We ran LDA on La2ZnN2 [I4/mmm, #139] and found that its density of states within about 0.4 eV of the Fermi energy is 0.316 states/eV per atom.
We ran PET-OMat-S (machine-learned potential) on Sr4Mg5La [P4/mmm, #123] and found that its elastic modulus C44 is 20.27 GPa, its VRH Poisson's ratio is 0.233, its polycrystalline longitudinal sound velocity is 3.677 km s⁻¹, its transverse acoustic velocity v_T in polycrystalline form is 2.170 km s⁻¹ and its Debye temperature (elastic) is 218.2 K.
We ran SevenNet-l3i5 (machine-learned potential) on a Hg_Au center (site 1 of 2) in Au3Ag12Cu [P4/mmm, #123] (1 in 6) and found that its substitution energy E_sub is 0.25 eV.
When SrIrCoB2 [I-4m2, #119] is calculated with LDA (remark: doubtful: it includes the strain energy of another functional's geometry), the formation energy from the elements is -0.46 eV atom⁻¹.
When an Au_In center in Pd3In [Pm-3m, #221] (1 in 8) is calculated with PBEsol, the substitution energy E_sub is 1.65 eV.
When Ti2Sn3S6Se4 [P-1, #2] is calculated with r2SCAN+D3(BJ), the density of states within about 0.4 eV of the Fermi energy is 0.149 states/eV per atom.
When a neutral Al_Fe center in FeAlGe [I4mm, #107] (27-atom cell, from the pure elements) is calculated with PBEsol, the energy of formation is 2.88 eV.
We ran vdW-DF on a neutral Se vacancy (site 1 of 3) in Ge4Se3Te [Pm] (32-atom cell) and found that its computed largest gap near E_F is 0.387 eV and its computed highest occupied to lowest unoccupied eigenvalue gap is 0.387 eV.
We ran PBEsol on the (110) Hf4MnFe3 surface [P4/mmm, #123] (11.0 Å film) and found that its average nearest-neighbour interatomic distance is 2.630 Å, its film thickness (nucleus to nucleus) is 8.872 Å and its minimum distance between any two atoms is 2.549 Å.
When Cr substituting for Ir in CaIrO3 [P6322] (1 in 6) is calculated with r2SCAN, the density of states within about 0.4 eV of the Fermi energy is 0.320 states/eV per atom, the spin polarization near E_F is -52.36 %, the net spin magnetic moment per cell is 0.999 Bohr magnetons and the largest local spin magnetic moment μ_spin is 1.869 Bohr magnetons.
When Hf3Zr3ZnBi2 [P31m] is calculated with PBEsol, the density of states within about 0.4 eV of the Fermi energy is 0.619 states/eV per atom.
We ran PBEsol on Ge substituting for As in Sc8CAs3S3 [R-3m] (1 in 6) and found that its density of states within about 0.4 eV of the Fermi energy is 0.517 states/eV per atom.
When BaSr2Ag12 [Fmmm, #69] is calculated with r2SCAN, the density of states within about 0.4 eV of the Fermi energy is 0.324 states/eV per atom and the enthalpy of mixing ΔH_mix from the I4/mmm end members SrAg4 and BaAg4 is 4.613 meV per atom.
We ran DD-RSH-CAM on a Zn_Bi center (site 3 of 3) in Bi3InS6 [Cm, #8] (1 in 9) and found that its computed highest occupied to lowest unoccupied eigenvalue gap is 0.000 eV.
When a slab cut parallel to the (100) plane of WCo2Ni (about 9 Å thick ({110} on the underlying tetragonal axes), with Ir for the outermost Co) is calculated with HSE06, the electron work function is 5.04 eV.
When an Au_Bi center in Sc4GeCBi [P21/m, #11] (1 in 4) is calculated with MS-B86bl, the density of states within about 0.4 eV of the Fermi energy is 0.395 states/eV per atom.